[r²SCAN] Na2GeS3 (space group P21/c): rms displacement along one axis at 298 K (Na) = 0.172 Å, rms displacement along one axis at 298 K (Ge) = 0.112 Å, rms displacement along one axis at 298 K (S) = 0.134 Å
[r2SCAN+rVV10] Rb₆OBr₄ (space group R3̄c): rms displacement along one axis at 298 K (Rb) = 0.163 Å, rms displacement along one axis at 298 K (O) = 0.141 Å, rms displacement along one axis at 298 K (Br) = 0.177 Å
[r²SCAN] Ni3PtSi4 (space group P21/m): rms displacement along one axis at 298 K (Ni) = 0.069 Å, rms displacement along one axis at 298 K (Pt) = 0.062 Å, rms displacement along one axis at 298 K (Si) = 0.071 Å
[r²SCAN] Sr₂Ti₇O₁₆ (space group R3̄): rms displacement along one axis at 298 K (Sr) = 0.067 Å, rms displacement along one axis at 298 K (Ti) = 0.070 Å, rms displacement along one axis at 298 K (O) = 0.073 Å
[r²SCAN] Ba₂NH (space group R3̄m): rms displacement along one axis at 298 K (Ba) = 0.117 Å, rms displacement along one axis at 298 K (N) = 0.140 Å, rms displacement along one axis at 298 K (H) = 0.200 Å
[r²SCAN] TiFeRhGa (space group F-43m): rms displacement along one axis at 298 K (Ti) = 0.059 Å, rms displacement along one axis at 298 K (Fe) = 0.060 Å, rms displacement along one axis at 298 K (Rh) = 0.056 Å, rms displacement along one axis at 298 K (Ga) = 0.063 Å
[r²SCAN] NaSr₃NbO₆ (space group R3̄c): rms displacement along one axis at 298 K (Na) = 0.101 Å, rms displacement along one axis at 298 K (Sr) = 0.079 Å, rms displacement along one axis at 298 K (Nb) = 0.062 Å, rms displacement along one axis at 298 K (O) = 0.088 Å
[r²SCAN] Ca₂ZrTiO₆ (space group P2₁/c): rms displacement along one axis at 298 K (Ca) = 0.084 Å, rms displacement along one axis at 298 K (Zr) = 0.059 Å, rms displacement along one axis at 298 K (Ti) = 0.063 Å, rms displacement along one axis at 298 K (O) = 0.081 Å
[r²SCAN] GdY₁₅O₂₄ (space group C2): rms displacement along one axis at 298 K (Gd) = 0.062 Å, rms displacement along one axis at 298 K (Y) = 0.063 Å, rms displacement along one axis at 298 K (O) = 0.075 Å
[r2SCAN+U] Zn₃Fe₈GaO₁₆ (space group Pm): rms displacement along one axis at 298 K (Zn) = 0.074 Å, rms displacement along one axis at 298 K (Fe) = 0.069 Å, rms displacement along one axis at 298 K (Ga) = 0.063 Å, rms displacement along one axis at 298 K (O) = 0.071 Å
[r2SCAN+U] FeTaMoO₆ (space group P4₂nm): rms displacement along one axis at 298 K (Fe) = 0.074 Å, rms displacement along one axis at 298 K (Ta) = 0.074 Å, rms displacement along one axis at 298 K (Mo) = 0.068 Å, rms displacement along one axis at 298 K (O) = 0.078 Å
[r2SCAN+U] NiCr₃(SO₄)₆ (space group R3): rms displacement along one axis at 298 K (Ni) = 0.083 Å, rms displacement along one axis at 298 K (Cr) = 0.071 Å, rms displacement along one axis at 298 K (S) = 0.075 Å, rms displacement along one axis at 298 K (O) = 0.110 Å